Calculated properties

## Tl2Pb2Se3 (C2/m), (110) surface, 8.2 Å film
r2SCAN+SOC results
ionization energy: 4.79 eV

## MoReS4 (Cm), sheet, 2 layers
HSE03 results
remark: doubtful
ionization energy: 5.06 eV

## WMoVSe6 (Cm), sheet, 1 layer
BEEF-vdW results
ionization energy: 5.53 eV

## ZnGaNO (Pmc2₁, No. 26), (010) surface, 5.6 Å slab
DFT (PBEsol) results
ionization energy: 5.99 eV

## Ge₂Si₅C (Cm, No. 8), (010) surface, 7.3 Å slab
r2SCAN+D3(BJ)+SOC results
ionization energy: 4.91 eV

## InP, slab model of the (100) surface, thickness: approx. 14 Å
vdW-DF3-opt2 results
ionization energy: 5.41 eV

## SrZn₂F₆ (C2/m, No. 12), (010) surface, 4.0 Å slab
N12 results
ionization energy: 8.07 eV

## Ag₃Cd₂BiO₆ (C2/m, No. 12), (010) surface, 10.1 Å slab
hybrid DFT (HSE06) results
remark: doubtful: this k-mesh is coarse for a metal
ionization energy: 5.73 eV

## SrN₆ (Fddd, No. 70), (010) surface, 14.4 Å slab
DFT-LDA results
ionization energy: 5.97 eV

## Zn₂AlNO₂ (Cmc2₁, No. 36), (100) surface, 4.7 Å slab
N12-SX results
ionization energy: 6.06 eV

## Cd4HgSTe4 (R3m), (11-20) surface, 4.5 Å film
DFT (r2SCAN) results
ionization energy: 5.61 eV

## KInO2 (P63/mmc), (11-20) surface, 6.6 Å film
HISS results
ionization energy: 5.58 eV

## trirutile-type Li₂GeF₆, (001) surface, 8.8 Å slab
DFT (r2SCAN) results
ionization energy: 8.83 eV

## tetragonal scheelite BiVO₄, (101) surface, 14.0 Å slab
DFT-LDA results
ionization energy: 6.34 eV

## scheelite SrWO4 (I41/a), (101) surface, 14.8 Å film
HISS results
ionization energy: 7.63 eV

## BaSr₂O₃ (Immm, No. 71), (100) surface, 7.4 Å slab
r2SCAN+D4 results
ionization energy: 3.06 eV

## CsGaH₄ (Pnma, No. 62), (100) surface, 14.8 Å slab
hybrid DFT (HSE06) results
ionization energy: 6.79 eV

## PbClBr (Pnma, No. 62), (001) surface, 13.7 Å slab
HISS results
ionization energy: 7.71 eV

## CsPdO₆I (P312, No. 149), (112̄0) surface, 10.3 Å slab
DFT (PBEsol) results
ionization energy: 5.87 eV

## Ba₄SbTe₂Br (I4/mmm, No. 139), (100) surface, 13.8 Å slab
SCAN results
ionization energy: 3.40 eV

## TeSe₂, 2D form
hybrid DFT (HSE06) results
ionization energy: 6.01 eV

## UCdO4 (Cmmm), (010) surface, 3.5 Å film
DFT (PBEsol) results
ionization energy: 6.69 eV

## BaSrSeTe (R3m, No. 160), (112̄0) surface, 4.6 Å slab
WC results
ionization energy: 4.47 eV

## MgGeO₃ ilmenite, (101̄1) surface, 12.3 Å slab
DFT (PBEsol) results
ionization energy: 5.96 eV

## AuAlClBr₃, 2D form
TASK results
remark: doubtful
ionization energy: 7.09 eV

## NaPSe3 (P-1), (100) surface, 17.6 Å film
DFT (PBEsol) results
ionization energy: 5.47 eV

## Mg₄MnSTe₄ (I4̄, No. 82), (100) surface, 14.7 Å slab
HISS results
ionization energy: 5.90 eV

## ScCuSSe (C2/m, No. 12), (100) surface, 12.4 Å slab
vdW-DF3-opt1 results
ionization energy: 4.88 eV

## CsInBr₃ (Fm3̄m, No. 225), (110) surface, 16.1 Å slab
DFT-LDA results
ionization energy: 5.89 eV

## La2NiTiO6 (P21/c), (010) surface, 5.5 Å film
DFT (r2SCAN) results
ionization energy: 4.84 eV

## CrSeBr (Pmmn, No. 59), 2D form, 1L
DFT-LDA results
ionization energy: 5.69 eV

## CaSiN₂ (I4̄2d, No. 122), (110) surface, 3.7 Å slab
DFT (PBEsol) results
ionization energy: 4.31 eV